the gas-phase ion-pair formation e⁻ + GeH3I → GeH2I⁺ + H⁻ + e⁻
functional: ωB97M-V//ωB97X-D3(BJ)
remark: not checked against measurements
thermochemical threshold at 0 K: 10.33 eV

gas-phase dissociative electron attachment e⁻ + Co(MeCp)(CO) → Co(CO)⁻ + MeCp
functional: PBE0-D3(BJ)//ωB97X-D3(BJ)
remark: not checked against measurements
thermochemical threshold at 0 K: 2.96 eV

dissociative ionization channel e⁻ + GeH2(SiH3)(g) → GeH2⁺(g, loosely bound fragments) + SiH3(g) + 2 e⁻
functional: CCSD(T)//ωB97X-D3(BJ)
remark: not checked against measurements
thermochemical threshold at 0 K: 10.95 eV

gas-phase electron–IrOCl4 collision process yielding the IrCl4⁺ fragment ion, a neutral O atom and 2 free electrons
functional: CCSD(T)//ωB97X-D3(BJ)
remark: not checked against measurements; some of this molecule's thresholds have a large triples correction
thermochemical threshold at 0 K: 12.49 eV

gas-phase dissociative electron attachment e⁻ + InMe(NHtBu) → InMe + NHtBu⁻
functional: PBE0-D3(BJ)//ωB97X-D3(BJ)
remark: not checked against measurements
thermochemical threshold at 0 K: 0.74 eV

the gas-phase dissociative electron attachment e⁻ + C3H8 → nPr + H⁻, parent molecule: propane
functional: B2GP-PLYP-D3(BJ)//ωB97X-D3(BJ)
remark: not checked against measurements
thermochemical threshold at 0 K: 3.69 eV

EI fragmentation of gaseous V(OH) to V⁺ (V(OH) + e⁻ → V⁺ + OH + 2e⁻)
functional: r²SCAN-D4//ωB97X-D3(BJ)
remark: not checked against measurements
thermochemical threshold at 0 K: 11.34 eV

ionizing collision of an electron with a free AsF2Br molecule producing AsFBr + F⁺ + 2e
functional: B2GP-PLYP-D3(BJ)//ωB97X-D3(BJ)
remark: not checked against measurements
thermochemical threshold at 0 K: 22.01 eV

gas-phase electron–RuOBr3 collision process yielding the RuBr3⁺ fragment ion, a neutral O atom and 2 free electrons
functional: CCSD(T)//ωB97X-D3(BJ)
remark: not checked against measurements; some of this molecule's thresholds have a large triples correction; a ground state's spin is unsure
thermochemical threshold at 0 K: 13.45 eV

gas-phase dissociative electron attachment e⁻ + AsH2(NHMe) → AsH(NHMe) + H⁻
functional: CCSD(T)//ωB97X-D3(BJ)
remark: not checked against measurements
thermochemical threshold at 0 K: 2.19 eV

ion-pair production in the gas phase (e + ZrClBr3 → ZrClBr2⁺ + Br⁻ + e)
functional: B2GP-PLYP-D3(BJ)//ωB97X-D3(BJ)
remark: not checked against measurements
thermochemical threshold at 0 K: 8.75 eV

the gas-phase dissociative electron attachment e⁻ + (SiMeCl2)2 → CH3SiClSiCl2CH3 + Cl⁻, parent molecule: 1,1,2,2-tetrachloro-1,2-dimethyldisilane
functional: PBE0-D3(BJ)//ωB97X-D3(BJ)
remark: not checked against measurements
thermochemical threshold at 0 K: 1.10 eV

electron-attachment-induced cleavage of vapor-phase WCl3Br into neutral WCl2Br and the atomic chlorine anion
functional: PBE0-D3(BJ)//ωB97X-D3(BJ)
remark: not checked against measurements
thermochemical threshold at 0 K: 0.35 eV

electron-attachment-induced cleavage of vapor-phase BHI2 into neutral BHI and the atomic iodine anion
functional: r²SCAN-D4//ωB97X-D3(BJ)
remark: not checked against measurements
thermochemical threshold at 0 K: 0.42 eV

gas-phase dissociative ionization e⁻ + SiH3Et → SiH3⁺ + C2H5 + 2 e⁻
functional: CCSD(T)//ωB97X-D3(BJ)
remark: not checked against measurements
thermochemical threshold at 0 K: 11.66 eV

gas-phase dissociative electron attachment e⁻ + V(iPr)Cl3 → V(iPr)Cl2⁻ (rearranged) + Cl
functional: B2GP-PLYP-D3(BJ)//ωB97X-D3(BJ)
remark: not checked against measurements; spin-contaminated
thermochemical threshold at 0 K: 1.34 eV

gas-phase ion-pair formation e⁻ + tBu → CMe2⁺ + CH3⁻ + e⁻, parent molecule: tert-butyl radical
functional: PBE0-D3(BJ)//ωB97X-D3(BJ)
remark: not checked against measurements
thermochemical threshold at 0 K: 11.58 eV

gas-phase dissociative ionization e⁻ + PhSH → Ph⁺ + SH + 2 e⁻, parent molecule: benzenethiol
functional: ωB97M-V//ωB97X-D3(BJ)
remark: not checked against measurements
thermochemical threshold at 0 K: 11.82 eV

the gas-phase dissociative electron attachment e⁻ + CHCl2I → CHClI⁻ + Cl
functional: r²SCAN-D4//ωB97X-D3(BJ)
remark: not checked against measurements
thermochemical threshold at 0 K: 1.43 eV

ionizing collision of an electron with a free TiCl(NH3) molecule producing Ti(NH3) + Cl⁺ + 2e
functional: B2GP-PLYP-D3(BJ)//ωB97X-D3(BJ)
remark: not checked against measurements; a ground state's spin is unsure
thermochemical threshold at 0 K: 17.65 eV

gas-phase dissociative ionization e⁻ + Si(iPr)Cl2 → Si(iPr)Cl + Cl⁺ + 2 e⁻
functional: B2GP-PLYP-D3(BJ)//ωB97X-D3(BJ)
remark: not checked against measurements
thermochemical threshold at 0 K: 16.31 eV

electron-attachment-induced cleavage of vapor-phase CFI3 into neutral CFI2 and the atomic iodine anion
functional: PBE0-D3(BJ)//ωB97X-D3(BJ)
remark: not checked against measurements
thermochemical threshold at 0 K: -1.23 eV

electron-attachment-induced cleavage of vapor-phase GeHI into neutral GeI and the atomic hydrogen anion
functional: ωB97M-V//ωB97X-D3(BJ)
remark: not checked against measurements
thermochemical threshold at 0 K: 1.97 eV

gas-phase dissociative ionization e⁻ + Hf(MeCp) → Hf⁺ + MeCp + 2 e⁻
functional: PBE0-D3(BJ)//ωB97X-D3(BJ)
remark: not checked against measurements; an atom's spin-orbit lowering may be too small
thermochemical threshold at 0 K: 10.79 eV